Calculated properties

At the PBEsol level, a neutral Ti vacancy (VTi) in TiSiN2O (space group Cc) (periodic cell with 40 atoms) (remark: doubtful) shows a net spin magnetization integrated over the cell of 2 Bohr magnetons.
According to PBEsol+D3(BJ), a 2D slab of ordered In0.75Ga0.25Te (space group Pm) (2-layer) (remark: doubtful) has an EA of 4.3 eV.
According to PBE, TiTaSiGe (space group Pmn21) has an atomic volume of 16 A^3/atom.
At the PBEsol level, ordered Sn0.5Si0.5 (space group R3m) shows a DOS near E_F (about ±0.4 eV) of 0.195 states/eV per atom.
At the r²SCAN+rVV10 level, an As substitutional on S (AsS) (next to 3 Zr) in ordered Zr0.5Ti0.5S2 (space group P-3m1) (site fraction 1/16) (remark: doubtful) shows a net spin magnetization integrated over the cell of 0.312 Bohr magnetons and a largest atomic spin magnetic moment of 0.087 Bohr magnetons.
At the r²SCAN level, a Se substitutional on Sb (SeSb) in InAlNSb (space group R3m) (site fraction 1/7) shows a length of lattice vector a of 3.923 Å, a cell length c of 19.30 Å, an average bond length at the dopant site (4 nearest neighbors) of 2.566 Å and a per-atom volume change ΔV/V_0 of -1.018 %.
According to LDA, Al4AsP3 (space group P-43m) has a shear modulus (VRH average) of 45.55 GPa, a polycrystalline Young's modulus (Hill) of 115.7 GPa, a max. Γ phonon freq. (computed cell) of 435.0 1/cm, a ΔH_mix relative to AlAs (F-43m) and AlP (F-43m) of 4.211 meV/atom, a Poisson's ratio (Voigt–Reuss–Hill average) of 0.270 and a hardness (Vickers, empirical estimate) of 6.878 GPa.
At the PBE level, a (11-20) slab of CdCuS2 (space group P3m1) (t_film = 7.6 Å) (remark: doubtful: it includes the strain energy of another functional's geometry) shows a γ_surf of 0.2 J m-2.